Relaxed structures from a DFT study of these cases:
- HfCl4 adsorbed on a full inhibitor layer of pivalic acid (bound by tBuCOOH + OH* → C5H9O2* + H2O; 3.3 per nm²) on amorphous HfO2 with 6.7 OH per nm²
- the reaction O-H* + HfCl4 → O-HfCl3* + HCl at a full inhibitor layer of pivalic acid (bound by tBuCOOH + OH* → C5H9O2* + H2O; 3.3 per nm²) on amorphous HfO2 with 6.7 OH per nm²
- the reaction [C5H9O2]* + HfCl4 → Cl* + [C5H9O2]HfCl3* at a full inhibitor layer of pivalic acid (bound by tBuCOOH + OH* → C5H9O2* + H2O; 3.3 per nm²) on amorphous HfO2 with 6.7 OH per nm²
- the reaction HfCl4 → HfCl3* + Cl* at a full inhibitor layer of pivalic acid (bound by tBuCOOH + OH* → C5H9O2* + H2O; 3.3 per nm²) on amorphous HfO2 with 6.7 OH per nm²
- HfCl4 adsorbed on a full inhibitor layer of pivalic acid (bound by tBuCOOH + OH* → C5H9O2* + H2O; 3.3 per nm²), less one molecule per cell, on amorphous HfO2 with 6.7 OH per nm²
- the reaction [C5H9O2]* + HfCl4 → Cl* + [C5H9O2]HfCl3* at a full inhibitor layer of pivalic acid (bound by tBuCOOH + OH* → C5H9O2* + H2O; 3.3 per nm²), less one molecule per cell, on amorphous HfO2 with 6.7 OH per nm²
- the reaction O-H* + HfCl4 → O-HfCl3* + HCl at a full inhibitor layer of pivalic acid (bound by tBuCOOH + OH* → C5H9O2* + H2O; 3.3 per nm²), less one molecule per cell, on amorphous HfO2 with 6.7 OH per nm²
- the reaction HfCl4 → HfCl3* + Cl* at a full inhibitor layer of pivalic acid (bound by tBuCOOH + OH* → C5H9O2* + H2O; 3.3 per nm²), less one molecule per cell, on amorphous HfO2 with 6.7 OH per nm²

They can include metastable forms and reference structures, such as a clean host or a free molecule. Learned potentials proposed many of the starting structures, and made any amorphous part.

A slab (C15Cl4H38Hf29O66), relaxed in r2SCAN+rVV10 with the first 49 atoms held:
152
Lattice="11.0452 0 0 -0.3012 10.8186 0 0 0 30" pbc="T T F"
H 3.936 6.808 6
O 4.147 7.473 6.655
H 0.503 1.544 7.021
H 2.618 3.776 7.005
O 1.034 0.885 7.479
O 1.971 3.436 7.627
H 6.892 8.544 7.691
O 1.544 9.102 7.87
O 9.528 8.735 8.066
Hf 3.057 7.979 8.209
H 4.377 10.627 8.22
O 2.018 6.307 8.3
O 4.565 9.685 8.312
O 6.901 8.257 8.61
Hf -0.088 9.996 8.559
O 10.165 4.413 8.75
Hf 2.333 1.742 8.914
O 4.261 1.958 8.916
Hf 1.026 4.792 8.981
H 6.879 6.044 8.958
O 9.872 0.572 9.287
O 6.962 5.309 9.578
O 7.571 2.533 9.751
Hf 8.725 8.243 9.782
O 1.72 0.124 9.932
Hf 5.617 9.168 10.042
O 1.548 3.061 10.13
Hf 8.717 4.309 10.109
O 3.958 7.954 10.117
Hf 5.618 2.347 10.356
O 9.403 6.454 10.389
O 10.53 9.066 10.431
O 5.564 0.263 10.567
Hf 8.797 1.012 10.78
O 7.66 9.826 10.836
O 0.983 5.385 10.872
O 5.046 4.194 10.951
O 6.887 7.56 10.973
O 9.74 2.813 11.216
Hf 6.206 5.764 11.69
O 1.466 8.172 11.661
Hf 0.733 10.249 11.7
Hf -0.152 6.857 11.828
Hf 0.517 3.438 11.92
O 7.726 4.499 11.956
O 4.279 2.079 12.061
O 6.846 1.814 12.203
Hf 3.387 7.977 12.179
O 5.192 9.052 12.168
O 10.024 0.178 12.226
O 1.045 1.503 12.377
O 4.179 6.145 12.352
O 10.266 5.024 12.594
O 2.832 10.188 12.61
Hf 5.132 0.304 12.686
Hf 4.025 3.966 12.778
O 9.391 8.109 12.773
Hf 7.363 8.724 12.754
O 2.043 4.116 13.148
O 6.784 6.887 13.435
Hf 7.443 3.176 13.577
O 5.78 4.372 13.602
O 6.655 10.471 13.57
O 0.471 9.898 13.719
O 0.387 6.825 13.886
Hf 10.804 1.059 13.988
O 8.861 1.751 14.186
O -0.036 3.138 14.211
O 2.973 8.088 14.25
O 3.817 2.816 14.557
Hf 10.243 5.127 14.581
O 4.412 0.184 14.702
Hf 10.135 8.592 14.717
O 8.261 4.734 14.838
Hf 2.254 10.052 14.756
O 7.895 8.726 14.873
H 5.473 5.368 15.038
O 1.606 1.187 15.145
O 6.554 1.943 15.063
Hf 1.886 3.351 15.072
Hf 7.925 0.238 15.203
O 3.197 5.203 15.298
Hf 7.484 6.677 15.314
O 9.606 10.503 15.286
Hf 1.867 6.816 15.388
O 9.508 6.822 15.592
O 0.758 5.001 15.842
O 0.841 8.538 15.832
Hf 4.783 1.802 15.917
O 5.676 5.845 15.889
H 5.679 9.948 16.811
O 6.237 10.739 16.845
O 2.946 3.224 16.932
O 2.83 9.813 16.862
O 5.473 3.459 17.087
H 6.425 3.613 17.105
Hf 4.109 5.061 17.095
O 2.94 6.841 17.211
O 7.237 7.403 17.272
Cl 8.854 1.545 17.44
O 3.918 0.911 17.628
H 8.953 5.269 17.657
H 0.263 10.412 17.693
H 2.718 2.846 17.789
H 2.992 7.595 17.809
C 2.901 10.696 17.765
H 0.95 1.261 18.14
H 10.68 7.167 18.056
C 8.037 7.871 18.125
O 8.232 9.124 18.228
C 0.932 0.229 18.501
H 7.503 5.195 18.695
C 8.559 5.467 18.658
H 1.488 8.518 18.695
Hf 7.48 0.032 18.884
O 5.056 5.861 18.978
C 2.021 10.591 18.993
O 3.295 4.588 19.074
C 8.766 6.926 19.063
C 10.247 7.298 19.05
H 0.229 0.18 19.334
H 9.101 4.82 19.351
H 10.37 8.336 19.351
C 1.935 9.144 19.466
Cl 5.444 9.309 19.46
Cl 6.242 1.903 19.644
C 4.199 5.244 19.693
H 2.921 8.766 19.736
H 2.86 1.726 19.801
H 10.791 6.661 19.751
C 2.803 0.683 20.118
H 1.299 9.088 20.351
H 3.793 0.392 20.471
H 7.116 6.971 20.48
C 8.19 7.156 20.471
Cl 8.919 0.078 20.772
H 8.374 8.174 20.813
H 2.097 0.621 20.949
H 6.389 5.125 21.25
C 4.21 5.289 21.208
H 8.674 6.461 21.16
H 3.191 7.213 21.299
H 4.955 7.342 21.25
H 2.072 4.906 21.405
H 3.075 3.456 21.486
H 5.548 3.602 21.547
C 4.123 6.758 21.64
C 5.519 4.675 21.725
C 3.021 4.508 21.765
H 4.141 6.81 22.73
H 5.586 4.848 22.801
H 3.033 4.573 22.855

A slab (C15Cl4H38Hf29O66), relaxed in r2SCAN+rVV10 with the first 49 atoms held:
152
Lattice="11.0452 0 0 -0.3012 10.8186 0 0 0 30" pbc="T T F"
H 3.936 6.808 6
O 4.147 7.473 6.655
H 0.503 1.544 7.021
H 2.618 3.776 7.005
O 1.034 0.885 7.479
O 1.971 3.436 7.627
H 6.892 8.544 7.691
O 1.544 9.102 7.87
O 9.528 8.735 8.066
Hf 3.057 7.979 8.209
H 4.377 10.627 8.22
O 2.018 6.307 8.3
O 4.565 9.685 8.312
O 6.901 8.257 8.61
Hf -0.088 9.996 8.559
O 10.165 4.413 8.75
Hf 2.333 1.742 8.914
O 4.261 1.958 8.916
Hf 1.026 4.792 8.981
H 6.879 6.044 8.958
O 9.872 0.572 9.287
O 6.962 5.309 9.578
O 7.571 2.533 9.751
Hf 8.725 8.243 9.782
O 1.72 0.124 9.932
Hf 5.617 9.168 10.042
O 1.548 3.061 10.13
Hf 8.717 4.309 10.109
O 3.958 7.954 10.117
Hf 5.618 2.347 10.356
O 9.403 6.454 10.389
O 10.53 9.066 10.431
O 5.564 0.263 10.567
Hf 8.797 1.012 10.78
O 7.66 9.826 10.836
O 0.983 5.385 10.872
O 5.046 4.194 10.951
O 6.887 7.56 10.973
O 9.74 2.813 11.216
Hf 6.206 5.764 11.69
O 1.466 8.172 11.661
Hf 0.733 10.249 11.7
Hf -0.152 6.857 11.828
Hf 0.517 3.438 11.92
O 7.726 4.499 11.956
O 4.279 2.079 12.061
O 6.846 1.814 12.203
Hf 3.387 7.977 12.179
O 5.192 9.052 12.168
O 10.022 0.178 12.227
O 1.043 1.502 12.377
O 4.181 6.146 12.353
O 10.264 5.023 12.591
O 2.832 10.187 12.61
Hf 5.129 0.303 12.689
Hf 4.025 3.967 12.779
O 9.391 8.111 12.77
Hf 7.362 8.725 12.754
O 2.043 4.114 13.146
O 6.788 6.887 13.437
Hf 7.439 3.174 13.58
O 5.78 4.372 13.605
O 6.652 10.469 13.574
O 0.47 9.901 13.717
O 0.39 6.823 13.882
Hf 10.801 1.059 13.987
O 8.858 1.75 14.191
O -0.037 3.137 14.207
O 2.976 8.087 14.25
O 3.815 2.815 14.558
Hf 10.241 5.124 14.576
O 4.409 0.18 14.707
Hf 10.136 8.595 14.711
O 8.259 4.732 14.842
Hf 2.25 10.048 14.762
O 7.896 8.729 14.873
H 5.475 5.388 15.04
O 1.603 1.187 15.146
O 6.55 1.933 15.066
Hf 1.883 3.348 15.07
Hf 7.923 0.233 15.211
O 3.197 5.205 15.287
Hf 7.488 6.682 15.317
O 9.606 10.504 15.289
Hf 1.866 6.816 15.384
O 9.51 6.821 15.574
O 0.758 5 15.837
O 0.847 8.545 15.822
Hf 4.778 1.801 15.919
O 5.678 5.86 15.894
H 5.696 9.924 16.829
O 2.942 3.223 16.931
O 2.827 9.808 16.873
O 6.255 10.715 16.864
O 5.472 3.458 17.084
H 6.423 3.612 17.121
Hf 4.107 5.062 17.085
O 2.932 6.836 17.211
O 7.299 7.414 17.285
Cl 8.841 1.551 17.445
O 3.923 0.904 17.632
H 10.625 6.622 17.72
H 0.275 10.358 17.69
H 2.718 2.846 17.79
H 8.657 5.15 17.779
H 2.994 7.585 17.812
C 2.902 10.692 17.774
H 0.936 1.223 18.089
C 8.112 7.876 18.131
O 8.282 9.13 18.267
C 0.926 0.203 18.483
H 10.653 8.132 18.648
C 10.386 7.079 18.679
H 1.6 8.495 18.734
C 8.455 5.477 18.804
Hf 7.488 0.027 18.907
O 5.085 5.868 18.925
H 7.394 5.346 19.014
C 8.897 6.924 19.018
C 2.017 10.599 19.001
O 3.33 4.59 19.075
H 0.216 0.172 19.311
H 9.025 4.821 19.465
H -0.065 6.59 19.455
C 1.948 9.166 19.517
Cl 5.488 9.272 19.519
Cl 6.22 1.891 19.664
C 4.275 5.217 19.664
H 2.796 1.765 19.774
H 2.917 8.835 19.891
C 2.775 0.725 20.106
H 1.229 9.11 20.337
H 3.775 0.47 20.458
C 8.685 7.364 20.476
H 7.63 7.508 20.706
H 9.198 8.304 20.672
Cl 8.931 0.156 20.783
H 2.076 0.656 20.943
H 9.085 6.595 21.139
C 4.368 5.216 21.171
H 6.366 6.05 21.205
H 6.328 4.282 21.292
H 2.664 6.583 21.289
H 4.245 7.394 21.252
H 4.071 3.08 21.425
H 2.57 4.017 21.447
C 5.829 5.198 21.614
C 3.701 6.527 21.628
C 3.617 4.018 21.749
H 5.876 5.25 22.703
H 3.704 6.563 22.719
H 3.663 4.061 22.839
